Si(100)-(2×1), with one H on each dimer atom, band of the symmetric Al-C stretch of CH3 bonded to Al (mixed with the rock of CH3 bonded to Al; one mode per cell) at the reacting site after the step Si-H* + AlMe3 → Si-AlMe2* + CH4, 1.2 nm² cell | r2SCAN+rVV10 (remark: the product may have lower forms) | mean length of the stretching bonds 1.951 Å | Cartesian force constant between the bond's two atoms (along the bond) 12.2 eV/Å² | share of the named motion in the band 64 %
stack of orthorhombic Hf0.5Zr0.5O2 between W(001) electrodes | r²SCAN (remark: one small model of the interface) | number of Bader electrons gained by the electrode per interface area -1.98 per nm²
amorphous Si3N4 with 4.3 F and 4.3 NH per nm², etch step (*N)2SiF2 + CF4(g) → (*N)SiF3 + *N(CF3) (CF4 breaking the Si-N back bond; once the site has reacted with 1 HF), at the Si that starts bonded to F at 1.58, F at 1.58, N at 1.72 and N at 1.74 Å, whose 1.72 Å bond breaks, 1.16 nm² cell | RPBE//r2SCAN+rVV10 (remark: not checked against measurements; its edge-sharing tetrahedra may be unusually reactive; one patch of a glass that a learned potential made; one site of one small amorphous model; the surface is metastable, as it has a lower form) | reaction energy (from the separated reactants to the product) -0.07 eV
free pair of neutral aluminum and iodine atoms, lowest-energy state found, with respect to the isolated atoms | scalar-relativistic MP2 (remark: not checked against measurements) | interaction energy (2.2 Å apart) -3.401 eV
aq. H<sub>2</sub>O<sub>2</sub> oxidation of In(OH)<sub>2</sub>(H<sub>2</sub>O)-NH<sub>2</sub> (In-N bond, InN cluster model), explicit solvation by 3 extra waters, 1 molar etchant, oxidation in more than one elementary step | ωB97M-V/SMD//B3LYP-D4 (remark: this method missed its lab check; probably too high, as this functional overestimates saddles with a long O-O bond; the metal has fewer neighbors than in many solids, so may react far more easily than its film; the metal may hold too few waters; ωB97M-V's barriers on metals are below measured ones) | gas-phase electronic part of the Gibbs energy barrier at 25 °C 133.3 kJ/mol | continuum solvation part of the Gibbs energy barrier at 25 °C 20.0 kJ/mol | zero-point part of the Gibbs energy barrier at 25 °C -9.1 kJ/mol | thermal enthalpy part of the Gibbs energy barrier at 25 °C 1.3 kJ/mol | entropic (-TΔS) part of the Gibbs energy barrier at 25 °C -3.2 kJ/mol
HfO<sub>2</sub>/SiO<sub>2</sub>/Si(110), Si atom (bonded to 4 Si at 2.35 to 2.36 Å; 6.4 Å into the Si from the Si/SiO2 interface at the channel's upper face) in a stack | PBEsol ΔSCF on HSE06 geometries (remark: atoms' shifts narrowly missed their lab check; one small model of the interface; the frozen core made Si's shifts 12% too large in test molecules) | core-level Si 2p binding-energy shift (relative to the mean line inside the Si) 0.00 eV | initial-state part of the Si 2p shift (relative to the mean line inside the Si) 0.00 eV | final-state (screening) part of the Si 2p shift (relative to the mean line inside the Si) 0.00 eV
cubic In<sub>2</sub>O<sub>3</sub>, In position, site symmetry S<sub>6</sub> | r²SCAN | distance from In to O (the 6 nearest O) 2.19 Å | stretching force constant between In and O (the 6 nearest O) 4.3 eV/Å²
bare Mo(110) slab, C atom (in C4H12N2Sn; bonded to 3 H and N; one of 4 alike) of reacted Sn(NMe2)4 (split into C4H12N2Sn (on Mo) and 2 × C2H6N (on Mo)), surface coverage 0.89 nm⁻² | PBEsol ΔSCF on r2SCAN+rVV10 geometries (remark: not checked against measurements; other products may be lower; the hole is probably overscreened in this small cell; a charge-transfer final state, so the main line may lie higher) | core-level C 1s binding-energy shift (relative to C bonded to 3 H and N in gaseous Sn(NMe2)4, after adding the adsorbate-free surface's work function) -0.13 eV
F on O's site in amorphous In-Ga-Zn oxide (In:Ga:Zn = 4:2:3) | DD-PBE0 (remark: a learned potential made the glass; not checked against measurements; the sites that gave a value needn't be typical) | standard deviation over sites of the reaction energy of filling the O vacancy (from ½F2, charge +2 when empty and +1 when filled, Fermi level at the conduction band minimum) 0.34 eV
carbon substituting for nitrogen at the 180-degree domain wall on (21-30) in wurtzite AlN, IDB* inversion domain boundary, kinks every 2½ unit cells, wall step by motion of these kinks, defect charge -1, 1 defect per 82 Å² of wall | r2SCAN on r2SCAN+rVV10 geometries (remark: not checked against measurements) | barrier for the same area of wall without the defect 1.027 eV
monoclinic As<sub>2</sub>Se<sub>3</sub> (space group P2<sub>1</sub>/c), O substituting for Se, 4e site, 2 × As at avg. 2.41 Å, all Δμ = 0 vs. the pure elements | r2SCAN+rVV10 with HSE06 band edges (remark: a lower state may be missing; not checked against measurements) | formation energy with Fermi level in mid gap -1.50 eV | most stable charge with Fermi level in mid gap 0.00 e
amorphous oxide of Ga and Zn in the atomic ratio 1:2, metal atom (of those within 4 Å) whose 1s level changes most at interstitial H (charge +1) | HSE06 on r2SCAN geometries (remark: such values missed their lab check; a learned potential made the glass; most sites include a lasting rearrangement of the glass) | size of the quadrupole coupling C_Q of ⁷¹Ga (mean over 5 sites where that is Ga) 14.6 MHz | size of the quadrupole coupling C_Q of ⁷¹Ga (lowest of 5 sites where that is Ga) 9.8 MHz | size of the quadrupole coupling C_Q of ⁷¹Ga (highest of 5 sites where that is Ga) 22.5 MHz | scatter (1σ) of the size of the quadrupole coupling C_Q of ⁷¹Ga (over 5 sites where that is Ga) 5.7 MHz
a-In–Ga–Zn–O with cation ratio In:Ga:Zn = 1:3:6, Ga atom (bonded to 4 O; 3.74 Å from the defect) at an O vacancy (charge +2; the missing O was bonded to 1 Ga and 2 Zn; nearest metals Ga at 1.8 Å, Zn at 2.6 Å, Zn at 3.0 Å, Zn at 3.3 Å and Zn at 3.5 Å) | HSE06 on r2SCAN geometries (remark: such values missed their lab check; a learned potential made the glass; includes a lasting rearrangement of the glass; the sign means little, as η is near 1) | quadrupole coupling C_Q of ⁷¹Ga 14.5 MHz
a single Au adatom on Ir(111) | transition-state theory on r2SCAN+rVV10 (remark: this method missed its lab check on barriers; only a scale, as the barrier is under 3 kT) | rate per path of hopping in the easiest direction (400 °C) 6.4e+10 s⁻¹
a-In–Ga–Zn–O with cation ratio In:Ga:Zn = 10:1:1, O atom (bonded to 3 In and 1 Ga; 3.91 Å from the defect) at interstitial H (charge -1; as H on metal; nearest metals In at 1.8 Å, In at 2.1 Å, In at 2.9 Å, In at 2.9 Å and In at 3.2 Å) | LAK on r2SCAN geometries (remark: such values missed their lab check; a learned potential made the glass; usually not the lowest form at this charge) | quadrupole coupling C_Q of ¹⁷O -2.69 MHz
rearranged form of bare monoclinic HfO2(001), recoil ejection of O from the surface, topmost O, bonded to 2 Hf atoms of the slab, initial velocity along the outward normal, 1.06 nm² supercell, T = 0 K | PBEsol on r2SCAN geometries (remark: not checked against measurements) | frozen-atom removal energy (to take neutral O far away with every atom frozen) 10.01 eV
N replacing a host O atom at the 180° domain wall lying in the (11-20) plane of ferroelectric LiNbO<sub>3</sub> (R3c), wall of Y type, charge -1, defect at (0.25, 0.625, 0.875) in the non-polar parent phase's rhombohedral cell, coverage of one defect per 82 Å² of wall | r2SCAN on r2SCAN+rVV10 geometries (remark: not checked against measurements; the two domains differ here, though by symmetry they shouldn't; uncorrected for its images' field, which can attract the wall) | binding energy to the wall (positive if they attract) 0.185 eV | size of its energy difference between the two domains 0.036 eV
amorphous oxide of In and Zn in the atomic ratio 1:2, O atom (bonded to 3 In and 1 Zn; 2.84 Å from the defect) at interstitial H (charge -1; as H on metal; nearest metals In at 1.9 Å, In at 1.9 Å, In at 3.1 Å, Zn at 3.1 Å and Zn at 3.2 Å) | LAK on r2SCAN geometries (remark: such values missed their lab check; a learned potential made the glass; usually not the lowest form at this charge) | quadrupole coupling C_Q of ¹⁷O -2.52 MHz
H-covered GaN(0001) with a 2×2 N-adatom reconstruction, neutral B atom on Ga's site, surface cell area 1.05 nm² | HSE06-D3(BJ)//r2SCAN+rVV10 (remark: r2SCAN+rVV10 missed its lab check; includes a rearrangement of the surface; the dopant has lost some of that site's bonds) | segregation energy from the fifth atomic layer to the top atomic layer (a site that bears an adatom) (negative if favourable) 0.02 eV
amorphous TiO<sub>2</sub> surface bearing 4.1 OH groups per nm², MoCl5 adsorbed on a full inhibitor layer of acetic acid (bound by AcOH + OH* → C2H3O2* + H2O; 4.1 per nm²), less one molecule per cell,, 1.46 nm² surface unit cell | transition-state theory on r2SCAN+rVV10 (remark: not checked against measurements; one patch of a glass that a learned potential made; with estimated vibrations) | Arrhenius activation energy of molecular desorption (400 °C) 1.13 eV | log10 of the prefactor of molecular desorption in s⁻¹ (400 °C) 18.6 | log10 of the rate constant of molecular desorption in s⁻¹ (250 °C) 7.6 | log10 of the rate constant of molecular desorption in s⁻¹ (400 °C) 10.1 | log10 of the rate constant of molecular desorption in s⁻¹ (550 °C) 11.6
gaseous Si(vinyl)Cl⁺, doublet, cation of: chloro(vinyl)silicon | ωB97X-D3(BJ) | Hirshfeld charge on the Si atom 0.66 e | Hirshfeld charge on the vinyl ligand 0.24 e | Hirshfeld charge on the Cl atom 0.10 e | Hirshfeld spin population on the Si atom 0.70 | Hirshfeld spin population on the vinyl ligand 0.17 | Hirshfeld spin population on the Cl atom 0.13
aqueous Si-O scission with HF<sub>2</sub>⁻ as the etching species (Si(OH)<sub>3</sub>-OSi(OH)<sub>3</sub> cluster for SiO<sub>2</sub>), no further explicit waters, etchant at 1 mol/L, associative path | LC-ωPBE-D3(BJ)/SMD//B3LYP-D4 (remark: this method missed its lab check; with so few waters the separated reactants lie too high, so the etchant seems too reactive) | Gibbs energy of the reactant complex relative to the separated reactants (25 °C) -11.5 kJ/mol | Gibbs energy of the first transition state relative to the separated reactants (Si-F forms, 25 °C) 24.4 kJ/mol | Gibbs energy of the intermediate relative to the separated reactants (adduct, 25 °C) 9.7 kJ/mol | Gibbs energy of the second transition state relative to the separated reactants (Si-O breaks and H transfer, 25 °C) 34.2 kJ/mol | Gibbs energy of the product complex relative to the separated reactants (25 °C) 4.2 kJ/mol
gaseous SiFClBrI⁺, doublet, cation of: bromochlorofluoroiodosilane | ωB97X-D3(BJ) | zero-point energy 0.199 eV | lowest harmonic wavenumber 88 cm-1 | highest harmonic wavenumber 1003 cm-1
ordered Hf<sub>0.5</sub>Zr<sub>0.5</sub>O<sub>2</sub> (space group Pc), Ge substituting for Hf, polar orthorhombic phase, Hf and Zr in alternate (001) planes, charge -1, spin 1/2, about C1 symmetry, nucleus: O with 1 Ge at 1.93 Å, 1 Hf at 2.07 Å and 1 Zr at 2.19 Å, 1.93 Å from the atom with the most spin | DD-PBE0 on HSE06 geometries (remark: this charge is never the stable one) | isotropic ¹⁷O hyperfine coupling a -52.8 MHz | axial ¹⁷O hyperfine coupling b (A∥ = a + 2b) -11.8 MHz | quadrupole coupling eQVzz/h of ¹⁷O -3.74 MHz | net spin on the atom (in its Voronoi cell) 0.074 electrons
bare Cu(110), reaction aniline → C6H6N* + H* (by C-H scission), 1.08 nm² cell | rev-vdW-DF2//r2SCAN+rVV10 (remark: r2SCAN+rVV10 missed its lab check on barriers) | activation barrier (from the adsorbed state) 1.30 eV | transition-state energy (relative to the separated reactants) 0.07 eV
wurtzite ZnO alloyed with Ca at 25% of the cation sites, (0001) film, +1% epitaxial strain, one Zn<sub>36</sub>Ca<sub>12</sub>O<sub>48</sub> SQS supercell | LDA (remark: not checked against measurements) | longitudinal sound speed along c at open circuit 5.91 km/s
amorphous phase of InGaZnO<sub>4</sub> (3 K/ps quench), O atom (bonded to 2 In, 1 Ga and 1 Zn; 2.87 Å from the defect) at an O vacancy holding two H (charge +2; as one H on metal and a hydroxyl; the missing O was bonded to 2 In and 1 Ga; nearest metals Ga at 1.9 Å, In at 2.0 Å, In at 2.3 Å, Ga at 3.3 Å and Zn at 3.6 Å) | r²SCAN (remark: not checked against measurements; a learned potential made the glass; without the cell's charged background, about 0.2 eV higher per unit of positive charge; with the core hole its sign may differ) | initial-state O 1s binding-energy shift (relative to its element's mean in the defect-free film) 0.39 eV | initial-state O 1s binding-energy shift (relative to the same atom without the defect) 0.03 eV
Ca2MgPt2 (space group Immm), r2SCAN structure, axes a < b < c | HSE | ballistic conductance per area (across the (111) plane) 0.534 ×10¹⁵ S/m²
amorphous oxide of In and Ga in the atomic ratio 1:1, O atom (bonded to 3 In and 1 Ga; 3.01 Å from the defect) at an O vacancy (charge 0; the missing O was bonded to 1 In and 3 Ga; nearest metals In at 1.5 Å, Ga at 1.6 Å, Ga at 2.7 Å, Ga at 2.7 Å and Ga at 3.1 Å) | HSE06 on r2SCAN geometries (remark: such values missed their lab check; a learned potential made the glass; includes a lasting rearrangement of the glass) | quadrupole coupling C_Q of ¹⁷O 4.39 MHz
interstitial hydrogen near the Si<sub>3</sub>N<sub>4</sub>/Si(001) heterointerface, 1.3 Å deep in the amorphous Si<sub>3</sub>N<sub>4</sub> measured from interface #2, number of bonds: 1 to N for charge +1 e, 1 to Si for charge -1 e | TASK (remark: one site in one model; one charge is only metastable; a lower state of another sort isn't counted; the defect moves or rebonds away from this site; its depth differs with its charge; the same calculation in HSE06 missed its lab check) | transition level above valence band of Si (0/-1) -0.29 eV
a-In–Ga–Zn–O with cation ratio In:Ga:Zn = 1:3:2, O atom (bonded to 1 In, 1 Ga and 1 Zn; 3.21 Å from the defect) at interstitial H (charge -1; as H on metal; nearest metals In at 1.7 Å, Zn at 1.9 Å, Ga at 2.3 Å, Ga at 2.9 Å and In at 3.3 Å) | r²SCAN (remark: such values missed their lab check; a learned potential made the glass; usually not the lowest form at this charge) | quadrupole coupling C_Q of ¹⁷O 4.48 MHz | field-gradient asymmetry η 0.32
an O vacancy near the interface of amorphous Hf0.5Zr0.5O2 on amorphous SiO2, 0.3 Å into the amorphous Hf0.5Zr0.5O2 from interface 1, at a site bonded to 1 Si + 1 Zr, Fermi level at the VBM of amorphous Hf0.5Zr0.5O2, against O2 molecules | HISS (remark: one site in one model; a lower structure may be missing; not checked against measurements) | formation energy (charge +2) -1.83 eV